Calculated properties

r2SCAN+rVV10 predicts that C6H20FeN14O8 (space group P-1, #2) has a shear modulus of 9.4 GPa, a Young's modulus of 24.9 GPa, a Poisson ratio of 0.33, a density of 1.77 g/cm³, a hydrostatic bulk modulus of 18.1 GPa and a universal anisotropy index of 5.5.
r²SCAN predicts that Au3In2Sb2 (space group C2/m, #12) has a shear modulus of 20.3 GPa, a Young's modulus of 56.0 GPa, a Poisson ratio of 0.38, a density of 10.5 g/cm³, a hydrostatic bulk modulus of 74.4 GPa and a universal anisotropy index of 1.4.
r2SCAN+rVV10 predicts that CoAu2(CN)8·8H2O (space group P-1) has a shear modulus of 8.4 GPa, a Young's modulus of 22.3 GPa, a Poisson ratio of 0.32, a density of 2.65 g/cm³, a hydrostatic bulk modulus of 17.4 GPa and a universal anisotropy index of 4.3.
r²SCAN gives Cu2GaAlS4 (space group I-4) a shear modulus of 38.8 GPa, a Young's modulus of 101 GPa, a Poisson ratio of 0.31, a density of 3.96 g/cm³, a hydrostatic bulk modulus of 87.1 GPa and a universal anisotropy index of 0.81.
r2SCAN+rVV10 gives BaAg2SnSe2S2 (space group C2, #5) a shear modulus of 15.9 GPa, a Young's modulus of 41.8 GPa, a Poisson ratio of 0.32, a density of 5.48 g/cm³, a hydrostatic bulk modulus of 35.5 GPa and a universal anisotropy index of 0.59.
r2SCAN+rVV10 gives CaSc2Te4 (space group Imma) a shear modulus of 27.3 GPa, a Young's modulus of 67.1 GPa, a Poisson ratio of 0.23, a density of 4.91 g/cm³, a hydrostatic bulk modulus of 41.3 GPa and a universal anisotropy index of 0.51.
r²SCAN gives Ba6Sr2Ca (space group P21/m, #11) a shear modulus of 6.7 GPa, a Young's modulus of 16.5 GPa, a Poisson ratio of 0.22, a density of 3.12 g/cm³, a hydrostatic bulk modulus of 10.0 GPa and a universal anisotropy index of 0.26.
r²SCAN gives KZrS2 (space group R-3m) a shear modulus of 38.8 GPa, a Young's modulus of 96.1 GPa, a Poisson ratio of 0.24, a density of 3.59 g/cm³, a hydrostatic bulk modulus of 61.4 GPa and a universal anisotropy index of 0.85.